When the (210) surface of CaPdZn in Pnma is calculated with r²SCAN, the surface formation energy is 0.91 J m⁻².
When chalcopyrite CdSiAs2 is calculated with HSEsol, the low-frequency dielectric constant is 12.7.
When YHfF7 in P21 (gap: own, wavelength: 589, thickness: 500) is calculated with r²SCAN, the calculated absorption onset relative to the band gap is 0.38 eV, the calculated Kane energy parameter of the lowest vertical band-to-band transition is 0.00 eV, the refractive index n (λ = 589 nm) is 1.45 and the birefringence at 589 nm is 0.012.
When Sr3Al2Si2 in Immm is calculated with r²SCAN, the D_calc is 3.16 g/cm3, the decomposition energy (negative if stable) is -42 meV per atom, the cohesive energy is 3.61 eV per atom and the total DOS at the Fermi energy is 0.27 per eV per atom.
We ran phonons at Γ and the response to a field (r2SCAN) on Zn2SiTe4 in I-42m and found that its relative permittivity ε_r (static, AMSET input) is 10.5 and its effective polar optical phonon energy is 22 meV.
When the (211) facet of Ir5Pt4 in I4/mmm is calculated with r²SCAN, the surface formation energy is 2.38 J m⁻².
When pyrochlore Y2Hf2O7 in Fd-3m is calculated with DD-RSH-CAM with spin-orbit coupling, the calculated DD-RSH-CAM minimum direct gap minus fundamental gap is 0.00 eV.
When HfH2S in R3m is calculated with HSE, the calculated min. direct gap is 1.15 eV.